DFT results

CH<sub>3</sub>CC* on Si-terminated IrSi(011) (setting with b < a < c) | rev-vdW-DF2 | smallest bond length between C of the adsorbate and Si of the surface 1.80 Å | smallest bond length between C of the adsorbate and Ir of the surface 2.08 Å | longest C-C bond length in the adsorbate 1.49 Å | d(C–H) in the adsorbate 1.10 Å
chain-C6 adsorbed on Si-terminated C54-TiSi2(111), chain-C6: a chain of bare carbon atoms | rev-vdW-DF2 (remark: the surface itself rearranges) | smallest bond length between C of the adsorbate and Si of the surface 1.88 Å | smallest bond length between C of the adsorbate and Ti of the surface 2.16 Å | longest C-C bond length in the adsorbate 1.46 Å
SiCl<sub>2</sub>OC(CH<sub>3</sub>)(CHC(CH<sub>3</sub>)(O)) surface species on Ni/Si-terminated NiSi(111) | rev-vdW-DF2 (remark: the surface itself rearranges) | smallest bond length between C of the adsorbate and Si of the surface 1.95 Å | smallest bond length between O of the adsorbate and Si of the surface 1.75 Å | smallest bond length between O of the adsorbate and Ni of the surface 2.07 Å | smallest bond length between Si of the adsorbate and Ni of the surface 2.23 Å | longest C-C bond length in the adsorbate 1.57 Å | maximum C–O bond distance in the adsorbate 1.51 Å
CHCHC adsorbed on Co/Si-terminated CoSi(100) precovered with 16.2 Si per nm², 1.17 nm² cell | rev-vdW-DF2 (remark: the surface itself rearranges; the layer rearranges into a lower form than its reference; the layer is metastable) | smallest bond length between C of the adsorbate and Si of the surface 1.86 Å | longest C-C bond length in the adsorbate 1.47 Å | d(C–H) in the adsorbate 1.10 Å
CH2C(CH2)NH adsorbed on Si-terminated CoSi2(111) | rev-vdW-DF2 | smallest bond length between C of the adsorbate and Si of the surface 1.95 Å | smallest bond length between N of the adsorbate and Si of the surface 1.82 Å | smallest bond length between N of the adsorbate and Co of the surface 2.09 Å | maximum C–H bond distance in the adsorbate 1.10 Å | longest C-C bond length in the adsorbate 1.48 Å | d(C–N) in the adsorbate 1.45 Å
adsorbed CH<sub>3</sub>CCH on Si-terminated NiSi<sub>2</sub>(111) | rev-vdW-DF2 | smallest bond length between C of the adsorbate and Si of the surface 1.88 Å | smallest bond length between C of the adsorbate and Ni of the surface 2.17 Å | d(C–H) in the adsorbate 1.10 Å | longest C-C bond length in the adsorbate 1.51 Å
C<sub>2</sub>H<sub>5</sub>(ads) on Si-terminated MoSi<sub>2</sub>(112), tetragonal phase | rev-vdW-DF2 | smallest bond length between C of the adsorbate and Si of the surface 1.91 Å | d(C–H) in the adsorbate 1.10 Å | internal C-C bond length of the adsorbate 1.53 Å
Si-terminated TiSi(210) slab with CH<sub>2</sub>NH<sub>2</sub> adsorbed (bulk axes b < c < a) | rev-vdW-DF2 | smallest bond length between C of the adsorbate and Si of the surface 2.01 Å | smallest bond length between H of the adsorbate and Ti of the surface 2.15 Å | smallest bond length between N of the adsorbate and Ti of the surface 2.20 Å | maximum C–H bond distance in the adsorbate 1.12 Å | d(C–N) in the adsorbate 1.49 Å | d(N–H) in the adsorbate 1.02 Å
CH<sub>3</sub>CH<sub>2</sub>CHC(ads) on Si-terminated WSi<sub>2</sub>(112), tetragonal phase | rev-vdW-DF2 | smallest bond length between C of the adsorbate and Si of the surface 1.86 Å | smallest bond length between C of the adsorbate and W of the surface 2.27 Å | longest C-C bond length in the adsorbate 1.52 Å
cyclo[CH2CHCHCHCHCH] adsorbed on Si-terminated Mo5Si3(110) | rev-vdW-DF2 | smallest bond length between C of the adsorbate and Si of the surface 1.95 Å | smallest bond length between C of the adsorbate and Mo of the surface 2.31 Å | smallest bond length between H of the adsorbate and Mo of the surface 2.13 Å | longest C-C bond length in the adsorbate 1.56 Å | d(C–H) in the adsorbate 1.14 Å
CH<sub>3</sub>CH<sub>2</sub>CH<sub>2</sub>C–ScSi(010) adsorption system (scandium/silicon surface termination, Miller indices in the c < a < b setting) | rev-vdW-DF2 (remark: the program warned about an electronic state) | smallest bond length between C of the adsorbate and Si of the surface 2.00 Å | smallest bond length between C of the adsorbate and Sc of the surface 2.22 Å | smallest bond length between H of the adsorbate and Sc of the surface 2.24 Å | longest C-C bond length in the adsorbate 1.54 Å | d(C–H) in the adsorbate 1.15 Å
CH<sub>3</sub>C(O)CHC(CH<sub>2</sub>)O adsorbed on Si-terminated MnP-type RhSi(011) (axes b < a < c) | rev-vdW-DF2 | smallest bond length between C of the adsorbate and Si of the surface 1.99 Å | smallest bond length between O of the adsorbate and Si of the surface 1.76 Å | longest C-C bond length in the adsorbate 1.49 Å | maximum C–O bond distance in the adsorbate 1.34 Å